Calculated properties

When AlBAsSb in R3m is calculated with DFT-PBE, the unit cell dimension a is 3.883 Å, the c is 19.46 Å, the crystal density is 4.595 g/cm^3, the mean distance to the closest neighbouring atom is 2.250 Å and the minimum interatomic distance is 2.104 Å.
We ran DFT-PBEsol on the (001) RuNiGeSi surface in P2₁ (4.6 Å thick) and found that its vacuum work function is 4.50 eV.
We ran PBE+D3(BJ) on a nanosheet of MoSeTe in P3̄m1 (layer number N = 1) (remark: doubtful) and found that its ionization potential (IP) is 5.46 eV.
We ran DFT-PBEsol on a film, in (001) orientation, of NiSi (thickness of about 8 Å, with substitution of the outermost Si by Al) and found that its vacuum work function is 4.04 eV.
We ran DFT-PBEsol on a film, in (0001) orientation, of LaAu₃ (thickness of about 7 Å, with substitution of the outermost La by Cd) and found that its mean distance to the closest neighbouring atom is 2.857 Å, its z_max − z_min of the atomic positions is 4.384 Å and its nearest-neighbour separation between a substitutional atom and the host film is 2.827 Å.
When Li2MnO2 in P-3m1 is calculated with DFT-PBEsol, the net spin moment is 1.00 μ_B/atom.
When a nanosheet of TiSn₂S₃Se₃ is calculated with DFT-HSE06 (remark: doubtful: the step to a band edge, which was taken from another method's bands, may not hold here), the calculated VBM–CBM gap is 0.66 eV.
We ran DFT-PBEsol on a neutral Ti vacancy in TiNiSi2 in P4/mmm (32-atom cell) and found that its average displacement of first-nearest-neighbor atoms away from the defect site is -0.123 Å and its largest host-atom relaxation distance is 0.135 Å.
When neutral v_P in InP (32-atom supercell) is calculated with DFT-HSE06 (remark: doubtful: differences from other cells or methods may come from unequal k-meshes, smearings or other settings), the total magnetic moment per cell is 1 Bohr magnetons and the largest single-site spin moment (m_max) is 0.023 Bohr magnetons.
We ran DFT-PBE on Sb_Si in orthorhombic PtSi (Sb doping level: 12.5%) and found that its unit cell dimension a is 5.838 Å, its length of lattice vector b is 3.667 Å, its c is 6.042 Å, its average nearest-neighbor distance at the 8-coordinate dopant site is 2.799 Å and its ΔV/V (per-atom volumes) is 5.205 %.
When P_O (site 2 of 2) in inverse trirutile Fe₂TeO₆ (P doping level: 4.17%) is calculated with DFT-PBEsol, the density of states N(E) averaged over approximately E_F ± 0.4 eV is 0.520 states/eV per atom, the spin polarization near the Fermi level is -49.73 %, the total magnetic moment per cell is 12.18 Bohr magnetons and the largest single-site spin moment (m_max) is 1.701 Bohr magnetons.
We ran PET-OMAD-S (machine-learned potential) on the (110) NaAuPb surface in Fmmm (4.9 Å thick) and found that its surface energy σ is 0.49 J/m².